Simulation summary

| Formula | Space group | Theory | Magnetic moment [μB per atom] |
|---|---|---|---|
| LaYGa | P4/nmm | r²SCAN | 0.36 |
| TlReCl6 | R-3 | r2SCAN+rVV10 | 0.25 |
| RbNaTcF6 (rubidium sodium technetium fluoride) | P-31c | r²SCAN | 0.33 |
| CoCa2SbO6 | P21/c | r2SCAN+U | 0.00 |
| Ti-Ta-Cr compound TiTa3Cr8 | R3m | r²SCAN | 0.00 |
| W-Ni-Ir compound WNi5Ir6 | Immm | r²SCAN | 0.12 |
| PuB2C | R-3m | r²SCAN | 0.43 |
| Mo-Co-Pt compound Mo2CoPt | Pmmm | r²SCAN | 0.00 |
| CsMnI2Br | I4cm | r2SCAN+U+rVV10 | 0.00 |
| Fe-Ni-Au compound Fe2NiAu | P4/mmm | r²SCAN | 1.70 |
| BiFePaO5 | C2/c | r2SCAN+U | 0.00 |
| CrZn3 | I4/mmm | r²SCAN | 0.00 |